Computed values

## VMo<sub>2</sub>C<sub>3</sub> (P6<sub>3</sub>/mmc, #194)
DFT (PBE) results
shear modulus: 215 GPa
Young's modulus: 529 GPa

## CaBe<sub>2</sub>N<sub>2</sub> (P4/mbm, #127)
hybrid DFT (HSE06) results
formation energy: -1.11 eV per atom